Simulation summary

CaYAgZn (P4mm, #99); DFT (r2SCAN); calcium electric field gradient (Vzz) -1.05 ×10²¹ V/m²; EFG asymmetry (Ca) 0.00; Ca quadrupolar coupling constant CQ (absolute value) 1.04 MHz; position of the highest-frequency peak in the calcium NQR spectrum 0.223 MHz; yttrium electric field gradient (Vzz) 1.49 ×10²¹ V/m²; EFG asymmetry (Y) 0.00
Mg7Ni2In2 (Immm, #71); DFT (r2SCAN); nickel electric field gradient (Vzz) 0.97 ×10²¹ V/m²; EFG asymmetry (Ni) 0.03; Ni quadrupolar coupling constant CQ (absolute value) 3.79 MHz; position of the highest-frequency peak in the nickel NQR spectrum 1.90 MHz; indium electric field gradient (Vzz) -6.54 ×10²¹ V/m²; EFG asymmetry (In) 0.29
Mn2Au3Al3 (P63/mcm); DFT (r2SCAN); manganese electric field gradient (Vzz) -1.71 ×10²¹ V/m²; EFG asymmetry (Mn) 0.00; Mn quadrupolar coupling constant CQ (absolute value) 13.6 MHz; position of the highest-frequency peak in the manganese NQR spectrum 4.09 MHz; aluminum electric field gradient (Vzz) -3.28 ×10²¹ V/m²; EFG asymmetry (Al) 0.53
La4CoPd (C2/c, #15); DFT (r2SCAN); cobalt electric field gradient (Vzz) 6.39 ×10²¹ V/m²; EFG asymmetry (Co) 0.63; Co quadrupolar coupling constant CQ (absolute value) 64.8 MHz; position of the highest-frequency peak in the cobalt NQR spectrum 13.3 MHz; palladium electric field gradient (Vzz) -5.43 ×10²¹ V/m²; EFG asymmetry (Pd) 0.48
Rh5Cu2SiB2 (P4/mbm, #127); DFT (r2SCAN); copper electric field gradient (Vzz) 0.32 ×10²¹ V/m²; EFG asymmetry (Cu) 0.88; Cu quadrupolar coupling constant CQ (absolute value) 1.68 MHz; position of the highest-frequency peak in the copper NQR spectrum 0.943 MHz; silicon electric field gradient (Vzz) 2.75 ×10²¹ V/m²; EFG asymmetry (Si) 0.00
Ba2TeF2 (I4/mmm, #139); r²SCAN+rVV10; fluorine electric field gradient (Vzz) 0.32 ×10²¹ V/m²; EFG asymmetry (F) 0.00
Na3FeIn2O6 (C2/m, #12); r²SCAN+U; iron electric field gradient (Vzz) 1.79 ×10²¹ V/m²; EFG asymmetry (Fe) 0.30; indium electric field gradient (Vzz) 5.05 ×10²¹ V/m²; EFG asymmetry (In) 0.06; In quadrupolar coupling constant CQ (absolute value) 94.3 MHz; position of the highest-frequency peak in the indium NQR spectrum 15.7 MHz
SrLa2MgN (P4/mmm, #123); r²SCAN+rVV10; strontium electric field gradient (Vzz) -9.02 ×10²¹ V/m²; EFG asymmetry (Sr) 0.00; Sr quadrupolar coupling constant CQ (absolute value) 66.5 MHz; position of the highest-frequency peak in the strontium NQR spectrum 11.1 MHz; lanthanum electric field gradient (Vzz) -32.9 ×10²¹ V/m²; EFG asymmetry (La) 0.18
LaZnTl (P63/mmc); DFT (r2SCAN); lanthanum electric field gradient (Vzz) -0.12 ×10²¹ V/m²; EFG asymmetry (La) 0.00; La quadrupolar coupling constant CQ (absolute value) 0.614 MHz; position of the highest-frequency peak in the lanthanum NQR spectrum 0.132 MHz; zinc electric field gradient (Vzz) 6.20 ×10²¹ V/m²; EFG asymmetry (Zn) 0.00
H5IO6 (P2_1/c, #14); r²SCAN+rVV10; iodine electric field gradient (Vzz) -12.6 ×10²¹ V/m²; EFG asymmetry (I) 0.36; I quadrupolar coupling constant CQ (absolute value) 210 MHz; position of the highest-frequency peak in the iodine NQR spectrum 61.5 MHz
CsEu(SO4)2 (P-3, #147); DFT (r2SCAN); cesium electric field gradient (Vzz) 5.16 ×10²¹ V/m²; EFG asymmetry (Cs) 0.00; Cs quadrupolar coupling constant CQ (absolute value) 0.428 MHz; position of the highest-frequency peak in the cesium NQR spectrum 0.092 MHz; sulfur electric field gradient (Vzz) -2.75 ×10²¹ V/m²; EFG asymmetry (S) 0.00
CaMg6MnO8 (P4/mmm); r²SCAN+U; calcium electric field gradient (Vzz) 3.74 ×10²¹ V/m²; EFG asymmetry (Ca) 0.00; Ca quadrupolar coupling constant CQ (absolute value) 3.69 MHz; position of the highest-frequency peak in the calcium NQR spectrum 0.792 MHz; manganese electric field gradient (Vzz) 1.68 ×10²¹ V/m²; EFG asymmetry (Mn) 0.00
US2Cl2 (C2/m, #12); r²SCAN+rVV10; chlorine electric field gradient (Vzz) -4.38 ×10²¹ V/m²; EFG asymmetry (Cl) 0.85; Cl quadrupolar coupling constant CQ (absolute value) 8.66 MHz; position of the highest-frequency peak in the chlorine NQR spectrum 4.82 MHz
CsZn2CrBr8 (R-3, #148); r²SCAN+U+rVV10; cesium electric field gradient (Vzz) 6.87 ×10²¹ V/m²; EFG asymmetry (Cs) 0.00; Cs quadrupolar coupling constant CQ (absolute value) 0.570 MHz; position of the highest-frequency peak in the cesium NQR spectrum 0.122 MHz; zinc electric field gradient (Vzz) -3.48 ×10²¹ V/m²; EFG asymmetry (Zn) 0.00
SrRh2Ga (R-3m, #166); DFT (r2SCAN); rhodium electric field gradient (Vzz) -7.79 ×10²¹ V/m²; EFG asymmetry (Rh) 0.19
NbAuGa (P2_1/m, #11); DFT (r2SCAN); niobium electric field gradient (Vzz) -4.41 ×10²¹ V/m²; EFG asymmetry (Nb) 0.82; Nb quadrupolar coupling constant CQ (absolute value) 34.1 MHz; position of the highest-frequency peak in the niobium NQR spectrum 5.36 MHz; gallium electric field gradient (Vzz) 6.36 ×10²¹ V/m²; EFG asymmetry (Ga) 0.68
RaMg2RuH8 (P42/mmc); DFT (r2SCAN); ruthenium electric field gradient (Vzz) -8.04 ×10²¹ V/m²; EFG asymmetry (Ru) 0.00; Ru quadrupolar coupling constant CQ (absolute value) 89.4 MHz; position of the highest-frequency peak in the ruthenium NQR spectrum 26.8 MHz
Ag4AsSe5 (I4); DFT (r2SCAN); silver electric field gradient (Vzz) 1.58 ×10²¹ V/m²; EFG asymmetry (Ag) 0.29; arsenic electric field gradient (Vzz) -2.77 ×10²¹ V/m²; EFG asymmetry (As) 0.00; As quadrupolar coupling constant CQ (absolute value) 20.8 MHz; position of the highest-frequency peak in the arsenic NQR spectrum 10.4 MHz
Cs2TlMnBr6 (Fm-3m); r²SCAN+U+rVV10; bromine electric field gradient (Vzz) 28.8 ×10²¹ V/m²; EFG asymmetry (Br) 0.00; Br quadrupolar coupling constant CQ (absolute value) 215 MHz; position of the highest-frequency peak in the bromine NQR spectrum 108 MHz
Hf3Fe4P4 (Immm, #71); DFT (r2SCAN); iron electric field gradient (Vzz) -2.24 ×10²¹ V/m²; EFG asymmetry (Fe) 0.02
Ba2In4GaSn3 (P-4m2, #115); DFT (r2SCAN); barium electric field gradient (Vzz) 0.43 ×10²¹ V/m²; EFG asymmetry (Ba) 0.26; Ba quadrupolar coupling constant CQ (absolute value) 2.43 MHz; position of the highest-frequency peak in the barium NQR spectrum 1.23 MHz; gallium electric field gradient (Vzz) -5.70 ×10²¹ V/m²; EFG asymmetry (Ga) 0.00
ScAuSi (P-62m, #189); DFT (r2SCAN); scandium electric field gradient (Vzz) -0.46 ×10²¹ V/m²; EFG asymmetry (Sc) 0.29; Sc quadrupolar coupling constant CQ (absolute value) 2.44 MHz; position of the highest-frequency peak in the scandium NQR spectrum 0.517 MHz
BaLaCuS3 (Pnma, #62); r²SCAN+rVV10; barium electric field gradient (Vzz) 7.40 ×10²¹ V/m²; EFG asymmetry (Ba) 0.18; Ba quadrupolar coupling constant CQ (absolute value) 42.2 MHz; position of the highest-frequency peak in the barium NQR spectrum 21.2 MHz; lanthanum electric field gradient (Vzz) -4.20 ×10²¹ V/m²; EFG asymmetry (La) 1
CrCo5Ir6 (Immm, #71); DFT (r2SCAN); chromium electric field gradient (Vzz) -1.72 ×10²¹ V/m²; EFG asymmetry (Cr) 0.28; Cr quadrupolar coupling constant CQ (absolute value) 6.25 MHz; position of the highest-frequency peak in the chromium NQR spectrum 3.16 MHz
Sr3Fe2RhO9 (P4/mmm, #123); r²SCAN+U; rhodium electric field gradient (Vzz) -4.66 ×10²¹ V/m²; EFG asymmetry (Rh) 0.00
Y3O3Te (R-3, #148); DFT (r2SCAN); tellurium electric field gradient (Vzz) 10.1 ×10²¹ V/m²; EFG asymmetry (Te) 0.00
Ca2YPaSb4 (P2/m, #10); r²SCAN+rVV10; yttrium electric field gradient (Vzz) 0.78 ×10²¹ V/m²; EFG asymmetry (Y) 0.75
Ni15AlSi4 (P4/mmm, #123); DFT (r2SCAN); aluminum electric field gradient (Vzz) 0.12 ×10²¹ V/m²; EFG asymmetry (Al) 0.00; Al quadrupolar coupling constant CQ (absolute value) 0.415 MHz; position of the highest-frequency peak in the aluminum NQR spectrum 0.125 MHz
C8H17Cl4N3O4Sn (Ima2, #46); r²SCAN+rVV10; tin electric field gradient (Vzz) -2.34 ×10²¹ V/m²; EFG asymmetry (Sn) 0.51
Y3Te2S2 (C2/m, #12); r²SCAN+rVV10; tellurium electric field gradient (Vzz) -5.11 ×10²¹ V/m²; EFG asymmetry (Te) 0.49; sulfur electric field gradient (Vzz) -1.48 ×10²¹ V/m²; EFG asymmetry (S) 0.77; S quadrupolar coupling constant CQ (absolute value) 2.48 MHz; position of the highest-frequency peak in the sulfur NQR spectrum 1.36 MHz
Ba2LaAg (P4mm, #99); DFT (r2SCAN); lanthanum electric field gradient (Vzz) 8.62 ×10²¹ V/m²; EFG asymmetry (La) 0.00; La quadrupolar coupling constant CQ (absolute value) 42.9 MHz; position of the highest-frequency peak in the lanthanum NQR spectrum 9.20 MHz; silver electric field gradient (Vzz) -2.76 ×10²¹ V/m²; EFG asymmetry (Ag) 0.00
YMg3Sn6 (P2_1/m, #11); DFT (r2SCAN); yttrium electric field gradient (Vzz) -2.48 ×10²¹ V/m²; EFG asymmetry (Y) 0.49